Within r2SCAN+D3(BJ)-ATM, the ScYCS(11-20) surface (R3m, No. 160) (8.9 Å film) is found to have a calculated direct band gap of 0.447 eV.
A two-dimensional (2D) nanosheet of Sb2SSeI2 (Pm, No. 6) (1 layer) was studied in HSE06+D3(BJ), where its calculated direct band gap equals 2.257 eV and its hole effective mass mh* harmonically averaged over directions equals 0.813 m₀.
Within HSE12s, BiSb2GaTe6 (P1) is found to have a calculated direct band gap of 0.981 eV.
Within HSE06, the (010) surface of CsRbIn2O2 (Cm) (3.6 Å film) (remark: doubtful: the cells may differ in a second way, such as a distortion that only some of them made, so their differences needn't come from the stated change) is found to have a calculated direct band gap of 2.283 eV.
Within HSE06, SnGeO4 (C2/m) is found to have a calculated direct band gap of 4.232 eV.
the AuLaO3(100) surface (P2_1/m, No. 11) (11.4 Å film) was studied in r2SCAN, where its calculated direct band gap equals 1.998 eV.
A thin film exposing the (110) face of SnLi2K2Te4 (about 9 Å thick (on the ordered crystal's own axes), with S for the outermost Te) was studied in HSE06, where its calculated direct band gap equals 2.389 eV.
the Hg4CdS2Se3(100) surface (Imm2, No. 44) (8.5 Å film) was studied in HSE06, where its calculated direct band gap equals 1.441 eV.